- PbPt2S3 (P4_12_12, no. 92): r²SCAN volumetric mass density 8.20 g cm⁻³, energy above the convex hull of competing phases 46 meV/atom, cohesive energy E_c 4.38 eV/atom
- AuAlTe2 (I-42d, no. 122), carriers: holes: HSE06 with spin-orbit coupling where it matters, averaged at 300 K, over all directions avg. m_h* at the HSE06 level 0.37 m_e